Crystal & Symmetry & Method & Result \\
\hline
tetragonal IrAsO$_{4}$ & No. 109 & WC & density of states within about 0.4 eV of the Fermi level 0.336 states/eV per atom; largest spin moment on one atom 0.000 μB \\
tetragonal Li$_{2}$RuSc$_{3}$ & No. 123 & DFT-LDA & density of states within about 0.4 eV of the Fermi level 0.970 states/eV per atom; largest spin moment on one atom 0.001 μB \\
tetragonal GaAlFe$_{6}$Si$_{4}$ & No. 139 & LDA (VWN) & density of states within about 0.4 eV of the Fermi level 0.634 states/eV per atom \\
orthorhombic Ag$_{2}$AlTi & No. 63 & r2SCAN meta-GGA & density of states within about 0.4 eV of the Fermi level 0.704 states/eV per atom; highest zone-centre vibration of the computed cell 286.6 cm⁻¹ \\
Cd3SeTe2 & C2/c & DFT-LDA & density of states within about 0.4 eV of the Fermi level 0.350 states/eV per atom \\
Mn2GaSi & Cmmm & DFT-LDA & density of states within about 0.4 eV of the Fermi level 0.802 states/eV per atom; spin polarisation near the Fermi level -43.48 %; largest spin moment on one atom 1.806 μB \\
tetragonal Zr$_{2}$Ti$_{2}$N & No. 123 & r2SCAN+SOC & density of states within about 0.4 eV of the Fermi level 0.881 states/eV per atom \\
tetragonal ZnAgAu$_{2}$ & No. 123 & TM & density of states within about 0.4 eV of the Fermi level 0.280 states/eV per atom \\
rhombohedral Pt$_{3}$O$_{8}$ & No. 148 & r2SCAN meta-GGA & density of states within about 0.4 eV of the Fermi level 0.595 states/eV per atom \\
monoclinic ScYCa$_{4}$Se$_{6}$ & No. 12 & r2SCAN meta-GGA & density of states within about 0.4 eV of the Fermi level 0.380 states/eV per atom; highest zone-centre vibration of the computed cell 230.2 cm⁻¹; energy of mixing from Ca2ScSe3 and Ca2YSe3 in the Immm structure 0.529 meV/atom \\
cubic InY$_{3}$O & No. 221 & MS-B86bl & density of states within about 0.4 eV of the Fermi level 0.650 states/eV per atom \\
orthorhombic Zn$_{6}$Pd$_{3}$Ti$_{2}$Zr & No. 44 & GGA-PBEsol & density of states within about 0.4 eV of the Fermi level 0.466 states/eV per atom; shear modulus (Hill average) 36.28 GPa; Young's modulus (Hill average) 100.4 GPa; highest zone-centre vibration of the computed cell 262.7 cm⁻¹; energy of mixing from TiPdZn2 and ZrPdZn2 in the F-43m structure 1.866 meV/atom; Poisson's ratio (Hill average) 0.383 \\